Computed values

aqueous-phase [Ru(C6H5N3)2(H2O)4]3+, octahedral, doublet, ligand bound by 2 ring N, protonated at ring N ×2; ligand, in any protonation state: benzotriazole / B3LYP-D4/C-PCM with no outer waters / Ru–N(ring) bond length 2.012 Å / shortest Ru–O(water) distance 2.077 Å / d_max(Ru–OH2) 2.095 Å